1. Au3Sn (Pmmn): DFT (r2SCAN) bulk modulus 101 GPa
2. Ba2TcSe4 (I4/mmm): SevenNet-l3i5 (machine-learned potential) (remark: doubtful: it relaxed to a cell whose proportions differ from the given one's by over 8%) bulk modulus 38 GPa